With r2SCAN, we obtain for orthorhombic silver sulfate (Fddd) a frequency of the most intense Raman mode of 962 cm^-1, an area % of the strongest Raman peak of 60, an absolute Raman scattering efficiency of the strongest line of 250 ×10⁻⁹ per cm per sr, a total Raman scattering efficiency of 420 ×10⁻⁹ per cm per sr and a mean optical dielectric constant of 3.35. With r2SCAN, we obtain for calcium carbide-III a frequency of the most intense Raman mode of 1921 cm^-1, an area % of the strongest Raman peak of 31, an absolute Raman scattering efficiency of the strongest line of 450 ×10⁻⁹ per cm per sr, a total Raman scattering efficiency of 1500 ×10⁻⁹ per cm per sr and a mean optical dielectric constant of 3.67. With r2SCAN, we obtain for Sr<sub>2</sub>Sc<sub>2</sub>(B<sub>2</sub>O<sub>5</sub>)(BO<sub>3</sub>)<sub>2</sub> (P-1) a frequency of the most intense Raman mode of 330 cm^-1, an area % of the strongest Raman peak of 16, an absolute Raman scattering efficiency of the strongest line of 27 ×10⁻⁹ per cm per sr, a total Raman scattering efficiency of 170 ×10⁻⁹ per cm per sr and a mean optical dielectric constant of 3.17. With r2SCAN+rVV10 and r2SCAN, we obtain for Cd2TeS (I-42d) a frequency of the most intense Raman mode of 125 cm^-1, an area % of the strongest Raman peak of 46, an absolute Raman scattering efficiency of the strongest line of 500 ×10⁻⁹ per cm per sr, a total Raman scattering efficiency of 1100 ×10⁻⁹ per cm per sr and a mean optical dielectric constant of 6.61. Calculations on lutetium (Lu) (P6<sub>3</sub>/mmc) with r2SCAN yield a frequency of the most intense Raman mode of 75 cm^-1. Calculations on tricalcium silicate (Ca<sub>3</sub>SiO<sub>5</sub>) (P6<sub>3</sub>mc) with r2SCAN yield a frequency of the most intense Raman mode of 809 cm^-1, an area % of the strongest Raman peak of 31, an absolute Raman scattering efficiency of the strongest line of 19 ×10⁻⁹ per cm per sr, a total Raman scattering efficiency of 61 ×10⁻⁹ per cm per sr and a mean optical dielectric constant of 3.01. With r2SCAN, we obtain for barium metasilicate (BaSiO<sub>3</sub>) (P2<sub>1</sub>2<sub>1</sub>2<sub>1</sub>) a frequency of the most intense Raman mode of 594 cm^-1, an area % of the strongest Raman peak of 21, an absolute Raman scattering efficiency of the strongest line of 28 ×10⁻⁹ per cm per sr, a total Raman scattering efficiency of 130 ×10⁻⁹ per cm per sr and a mean optical dielectric constant of 2.84. With r2SCAN, we obtain for Mg<sub>2</sub>SnGeP<sub>4</sub> (I-4) a frequency of the most intense Raman mode of 303 cm^-1, an area % of the strongest Raman peak of 34, an absolute Raman scattering efficiency of the strongest line of 1500 ×10⁻⁹ per cm per sr, a total Raman scattering efficiency of 4300 ×10⁻⁹ per cm per sr and a mean optical dielectric constant of 8.27. Calculations on BaAgP<sub>3</sub>O<sub>9</sub> (P2<sub>1</sub>2<sub>1</sub>2<sub>1</sub>) with r2SCAN yield a frequency of the most intense Raman mode of 669 cm^-1, an area % of the strongest Raman peak of 22, an absolute Raman scattering efficiency of the strongest line of 53 ×10⁻⁹ per cm per sr, a total Raman scattering efficiency of 240 ×10⁻⁹ per cm per sr and a mean optical dielectric constant of 2.67. Calculations on AgAlSiO4 (I-4) with r2SCAN yield a frequency of the most intense Raman mode of 403 cm^-1, an area % of the strongest Raman peak of 33, an absolute Raman scattering efficiency of the strongest line of 32 ×10⁻⁹ per cm per sr, a total Raman scattering efficiency of 95 ×10⁻⁹ per cm per sr and a mean optical dielectric constant of 2.83. Calculations on C15 ZrMo<sub>2</sub> (Fd-3m) with r2SCAN yield a frequency of the most intense Raman mode of 195 cm^-1. With r2SCAN+rVV10 and r2SCAN, we obtain for C<sub>7</sub>H<sub>3</sub>N<sub>2</sub>NaO<sub>6</sub> (P3<sub>1</sub>21) a frequency of the most intense Raman mode of 68 cm^-1, an area % of the strongest Raman peak of 18, an absolute Raman scattering efficiency of the strongest line of 240 ×10⁻⁹ per cm per sr, a total Raman scattering efficiency of 1300 ×10⁻⁹ per cm per sr and a mean optical dielectric constant of 2.80.